A neutral Cu interstitial (Cu_i) in ScMnF5 (scandium manganese fluoride) [C2/c] (28-atom cell, from the pure elements) was studied in r²SCAN+rVV10, where its ΔE_f equals 2.82 eV. A slab model of the (110) surface of NiAu2Zn intermetallic (about 8 Å thick) was studied in GGA-PBEsol, where its a-axis length equals 4.032 Å, its unit-cell parameter b equals 7.060 Å, its average nearest-neighbor distance equals 2.505 Å and its height difference Δz between the highest and lowest atoms equals 6.301 Å. Mg substituting for Li (site 1 of 2) in Li2ZnGeSe4 [Pc] (1 in 8) was studied in r²SCAN+rVV10, where its ΔE_sub equals 0.81 eV. Within r²SCAN, rhombohedral NdOF [R-3m] is found to have a highest spin magnetic moment among all atomic sites of 2.673 μ_B. A neutral Cd vacancy (site 2 of 7) in Cd7HgS4Se4 [P1] (32-atom cell) was studied in r²SCAN, where its average nearest-neighbor outward relaxation at the defect site equals -0.103 Å and its largest atomic shift in the host crystal equals 0.184 Å. Substitutional Zn on the Ga site (Zn_Ga) (site 1 of 6) in Ga2STe [Cm] (1 in 18) was studied in r²SCAN+rVV10 (remark: doubtful), where its total spin moment m_s of the cell equals 0.500 μ_B and its highest spin magnetic moment among all atomic sites equals 0.073 μ_B. Within N12, substitutional S on the Br site (S_Br) in Br2Po2Th [C2/m] (1 in 12) (remark: doubtful: it includes the strain energy of another functional's geometry) is found to have a ΔE_sub of 0.58 eV. Within HSE, the (101) surface plane of CaNi4Sb2 (calcium nickel antimonide) [I4/mcm] (13.5 Å film) is found to have a calculated E_g of 0.00 eV. Within PET-OMAD-S (machine-learned potential), a neutral Ba monovacancy (V_Ba) (site 1 of 2) in Ba3YHf2O9 (barium yttrium hafnium oxide) [P-3m1] (30-atom cell, from the pure elements) is found to have a ΔE_f of 9.09 eV. Substitutional Ge on the B site (Ge_B) in B2O6Sr3 [R-3c] (1 in 8) was studied in GGA-PBEsol, where its total spin moment m_s of the cell equals 1 μ_B and its highest spin magnetic moment among all atomic sites equals 0.117 μ_B. Within r²SCAN, ZrTiV2Si8 (zirconium titanium vanadium silicide) [P1] is found to have an a-axis length of 3.518 Å, a unit-cell parameter b of 7.103 Å and a cell parameter along the c axis of 7.887 Å. A neutral Al antisite on the Y site (Al_Y) in Y2Ni4AlSi3 (yttrium nickel aluminum silicide) [P-4m2] (30-atom cell) was studied in GGA-PBEsol, where its electronic DOS in a window of about ±0.4 eV centered on the Fermi energy equals 0.564 states/eV per atom. Within vdW-DF3-opt2, Sr2Pt4Zn3Al intermetallic [P-4m2] is found to have an electronic DOS in a window of about ±0.4 eV centered on the Fermi energy of 0.340 states/eV per atom. A neutral La vacancy in La2RuPt3P4 [P-4m2] (30-atom cell, from the pure elements) was studied in PET-OMAD-S (machine-learned potential), where its ΔE_f equals 3.99 eV. Within HSE, substitutional Al on the Si site (Al_Si) (next to 2 Ni) in HfPt2NiSi4 (hafnium platinum nickel silicide) [Pm] (1 in 16) is found to have a ΔE_sub of -0.39 eV. a B2 AgCd(110) slab (14.1 Å film) was studied in GGA-PBEsol, where its γ_surf equals 0.85 J m⁻².